DFT results

the fcc Cu Σ27(115)[1-10] symmetric tilt grain boundary with a solute F atom (substituting for Cu 3.1 Å from the boundary plane, one solute atom per 1.00 nm²) was studied in r²SCAN (remark: this method missed its lab check), where its energy change on moving the solute from a substitutional site in bulk Cu to the segregation site equals -0.37 eV.